First-principles data

We ran LDA on Hf$_{0.5}$Zr$_{0.5}$O$_2$ in the tetragonal P42/nmc structure with Y replacing 3.12% of the cations and H replacing 1.56% of the anions (no applied stress, one SQS realization with cell contents Zr$_{16}$Hf$_{15}$YO$_{63}$H) (remark: not checked against measurements) and found that its mean optical permittivity is 5.40.
When Ge-doped monoclinic Hf$_{0.25}$Zr$_{0.75}$O$_2$ (P21/c) with 6.25% of cation sites substituted (no applied stress, one SQS realization with cell contents Zr$_{23}$Hf$_7$Ge$_2$O$_{64}$) is calculated with r2SCAN+rVV10 (remark: not checked against measurements), the mean optical permittivity is 4.77.
When Y,Sc-codoped m-ZrO$_2$ (P21/c), 6.25% Y and 6.25% Sc per cation site, compensating V_O on 3.12% of O sites (no applied stress, one SQS realization with cell contents Zr$_{28}$Y$_2$Sc$_2$O$_{62}$) is calculated with r2SCAN+rVV10 (remark: not checked against measurements), the mean optical permittivity is 4.72.
When Y,Si-codoped m-ZrO$_2$ (P21/c), 6.25% Y and 3.12% Si per cation site, compensating V_O on 1.56% of O sites (no applied stress, one SQS realization with cell contents Zr$_{29}$Y$_2$SiO$_{63}$) is calculated with r2SCAN (remark: not checked against measurements), the mean optical permittivity is 4.69.
When tetragonal (P42/nmc) Hf0.5Zr0.5O2 with Zn on 3.12% of the cation sites and compensating vacancies on 1.56% of the O sites (stress-free, one quasi-random Zr16Hf15ZnO63 cell) is calculated with r2SCAN+rVV10 (remark: not checked against measurements), the mean optical permittivity is 4.89.
When polar o-HfO$_2$ with 18.8% of the cations replaced by Sb and 4.69% of the O sites left vacant as compensation (no applied stress, one SQS realization with cell contents Hf$_{26}$Sb$_6$O$_{61}$) is calculated with LDA (remark: not checked against measurements), the mean optical permittivity is 5.55.
We ran r2SCAN on Y,F-codoped monoclinic HfO$_2$ (P21/c) with Y on 12.5% of cation sites and F on 6.25% of anion sites (no applied stress, one SQS realization with cell contents Hf$_{28}$Y$_4$O$_{60}$F$_4$) (remark: not checked against measurements) and found that its mean optical permittivity is 4.34.
When the tetragonal polymorph of HfO$_2$ (P42/nmc) with 75% of its cations replaced by Zr so that one cation plane normal to the polar phase's a axis is filled before the adjacent one is started (Zr$_{24}$Hf$_8$O$_{64}$ cell at its equilibrium lattice parameters) is calculated with HSE06 (remark: not checked against measurements), the mean optical permittivity is 4.67.
We ran LDA on Y,Gd-codoped m-Hf$_{0.5}$Zr$_{0.5}$O$_2$ (P21/c), 6.25% Y and 6.25% Gd per cation site, compensating V_O on 3.12% of O sites (no applied stress, one SQS realization with cell contents Hf$_{14}$Zr$_{14}$Y$_2$Gd$_2$O$_{62}$) (remark: not checked against measurements) and found that its mean optical permittivity is 4.99.
We ran PBEsol on ZrO$_2$:(Sc,V) in the polar Pca2₁ phase, on 9.38% and 9.38% of cation sites respectively (no applied stress, one SQS realization with cell contents Zr$_{26}$Sc$_3$V$_3$O$_{64}$) (remark: not checked against measurements) and found that its mean optical permittivity is 5.78.
When Y,Si-codoped m-HfO$_2$ (P21/c), 12.5% Y and 6.25% Si per cation site, compensating V_O on 3.12% of O sites (no applied stress, one SQS realization with cell contents Hf$_{26}$Y$_4$Si$_2$O$_{62}$) is calculated with LDA (remark: not checked against measurements), the mean optical permittivity is 4.72.
We ran PBEsol on polar orthorhombic (Pca21) Hf0.5Zr0.5O2 with In on 6.25% of the cation sites and Ta on 6.25% of the cation sites (stress-free, one quasi-random Hf14Zr14In2Ta2O64 cell) (remark: not checked against measurements) and found that its mean optical permittivity is 5.37.
When polar orthorhombic (Pca21) ZrO2 with Zn on 3.12% of the cation sites and W on 3.12% of the cation sites (stress-free, one quasi-random Zr30ZnWO64 cell) is calculated with PBEsol (remark: not checked against measurements), the mean optical permittivity is 5.59.
When gallium and phosphorus co-doped HfO$_2$, monoclinic P21/c polymorph, 9.38% and 9.38% of cation sites respectively (no applied stress, one SQS realization with cell contents Hf$_{26}$Ga$_3$P$_3$O$_{64}$) is calculated with r2SCAN (remark: not checked against measurements), the mean optical permittivity is 4.30.
When t-ZrO$_2$ (P42/nmc) (on a (011) polar-phase template at 0% epitaxial strain, each phase in its own minimum-energy orientation) is calculated with PBEsol (remark: not checked against measurements), the mean optical permittivity is 5.55.
We ran r2SCAN on scandium and phosphorus co-doped tetragonal-phase Hf$_{0.5}$Zr$_{0.5}$O$_2$ (P42/nmc), at 3.12% and 3.12% of cation sites, respectively (no applied stress, one SQS realization with cell contents Hf$_{15}$Zr$_{15}$ScPO$_{64}$) (remark: not checked against measurements) and found that its mean optical permittivity is 4.83.
When tetragonal (P42/nmc) HfO2 with Zr on 25% of the cation sites, with the dopants filling adjacent cation planes in turn, normal to the polar phase's a axis (stress-free, Hf24Zr8O64 cell) is calculated with HSE06 (remark: not checked against measurements), the mean optical permittivity is 4.54.
When tetragonal (P42/nmc) ZrO2 with Ca on 6.25% of the cation sites and W on 6.25% of the cation sites (stress-free, one quasi-random Zr28Ca2W2O64 cell) is calculated with r2SCAN (remark: not checked against measurements; the tetragonal cell is distorted, and is tetragonal only on average), the mean optical permittivity is 5.02.
We ran r2SCAN on Si-doped tetragonal HfO$_2$ (P42/nmc) with 6.25% of the cation sites substituted (in-plane lattice fixed to the polar phase's (001) plane at -1% biaxial strain, most stable orientation of this phase, one Hf$_{30}$Si$_2$O$_{64}$ special quasirandom structure) (remark: not checked against measurements; the tetragonal cell is distorted, and is tetragonal only on average) and found that its mean optical permittivity is 4.60.
We ran LDA on Ge-doped tetragonal Hf$_{0.5}$Zr$_{0.5}$O$_2$ (P42/nmc) with 6.25% of the cation sites substituted (in-plane lattice fixed to the polar phase's (111) plane at 0% biaxial strain, most stable orientation of this phase, one Hf$_{15}$Zr$_{15}$Ge$_2$O$_{64}$ special quasirandom structure) (remark: not checked against measurements) and found that its mean optical permittivity is 5.33.
We ran r2SCAN on O-deficient, Mn-doped monoclinic Hf$_{0.5}$Zr$_{0.5}$O$_2$ (P21/c), 6.25% of cation sites holding Mn and 3.12% of O sites empty for charge neutrality (no applied stress, one SQS realization with cell contents Hf$_{15}$Zr$_{15}$Mn$_2$O$_{62}$) (remark: not checked against measurements) and found that its mean optical permittivity is 4.65.
We ran LDA on germanium and titanium co-doped tetragonal-phase Hf$_{0.5}$Zr$_{0.5}$O$_2$ (P42/nmc), at 3.12% and 3.12% of cation sites, respectively (no applied stress, one SQS realization with cell contents Hf$_{15}$Zr$_{15}$GeTiO$_{64}$) (remark: not checked against measurements; the cell is held, and may deform if free) and found that its mean optical permittivity is 5.43.
When gadolinium- and scandium-doped Pca2_1 Hf$_{0.5}$Zr$_{0.5}$O$_2$ with the two dopants on 3.12% and 3.12% of the cation sites respectively and 1.56% of the O sites vacant for charge compensation (no applied stress, one SQS realization with cell contents Hf$_{15}$Zr$_{15}$GdScO$_{63}$) is calculated with LDA (remark: not checked against measurements), the mean optical permittivity is 5.28.
When polar orthorhombic (Pca21) Hf0.5Zr0.5O2 with Lu on 6.25% of the cation sites and compensating vacancies on 1.56% of the O sites (stress-free, one quasi-random Hf15Zr15Lu2O63 cell) is calculated with LDA (remark: not checked against measurements), the mean optical permittivity is 5.25.
When (La,Ti):Hf$_{0.5}$Zr$_{0.5}$O$_2$, tetragonal P42/nmc, 6.25% La plus 3.12% Ti cation-site substitution with compensating vacancies on 1.56% of O sites (no applied stress, one SQS realization with cell contents Zr$_{15}$Hf$_{14}$La$_2$TiO$_{63}$) is calculated with PBEsol (remark: not checked against measurements; the tetragonal cell is distorted, and is tetragonal only on average), the mean optical permittivity is 5.34.
We ran r2SCAN+rVV10 on Hf$_{0.5}$Zr$_{0.5}$O$_2$:(Lu,Ta) in the polar Pca2₁ phase, on 3.12% and 3.12% of cation sites respectively (no applied stress, one SQS realization with cell contents Hf$_{15}$Zr$_{15}$LuTaO$_{64}$) (remark: not checked against measurements) and found that its mean optical permittivity is 4.91.
We ran PBEsol on tetragonal (P42/nmc) Hf$_{0.5}$Zr$_{0.5}$O$_2$:Zn with Zn at a cation-site fraction of 3.12% and compensating V_O at an O-site fraction of 1.56% (in-plane lattice fixed to the polar phase's (111) plane at 0% biaxial strain, most stable orientation of this phase, one Zr$_{16}$Hf$_{15}$ZnO$_{63}$ special quasirandom structure) (remark: not checked against measurements) and found that its mean optical permittivity is 5.32.
When tetragonal (P42/nmc) HfO2 (clamped to the polar phase's (001) plane at -1% biaxial strain, in its own lowest orientation) is calculated with r2SCAN+rVV10 (remark: not checked against measurements), the mean optical permittivity is 4.77.
We ran PBEsol on Ce-doped tetragonal ZrO$_2$ (P42/nmc) with 6.25% of the cation sites substituted (in-plane lattice fixed to the polar phase's (111) plane at -3% biaxial strain, most stable orientation of this phase, one Zr$_{30}$Ce$_2$O$_{64}$ special quasirandom structure) (remark: not checked against measurements; the tetragonal cell is distorted, and is tetragonal only on average) and found that its mean optical permittivity is 5.50.
We ran PBEsol on Ta,N-codoped monoclinic ZrO$_2$ (P21/c) with Ta on 3.12% of cation sites and N on 1.56% of anion sites (no applied stress, one SQS realization with cell contents Zr$_{31}$TaO$_{63}$N) (remark: not checked against measurements) and found that its mean optical permittivity is 5.40.
When tetragonal (P42/nmc) Hf$_{0.5}$Zr$_{0.5}$O$_2$:Gd with Gd at a cation-site fraction of 6.25% and compensating V_O at an O-site fraction of 1.56% (in-plane lattice fixed to the polar phase's (001) plane at +2% biaxial strain, most stable orientation of this phase, one Hf$_{15}$Zr$_{15}$Gd$_2$O$_{63}$ special quasirandom structure) is calculated with r2SCAN+rVV10 (remark: not checked against measurements; the tetragonal cell is distorted, and is tetragonal only on average), the mean optical permittivity is 4.61.
We ran HSE06 on HfO$_2$ (Pca2₁) doped with Sn at 6.25% of the cation sublattice (no applied stress, one SQS realization with cell contents Hf$_{30}$Sn$_2$O$_{64}$) (remark: not checked against measurements) and found that its mean optical permittivity is 4.41.